Calculated properties

r²SCAN+rVV10 run on RP-phase Sr₂SnO₄, stress-free (remark: not checked against measurements) finished: energy relative to 1 perovskite SrSnO3 + 1 rock-salt SrO = -103.6 meV per formula unit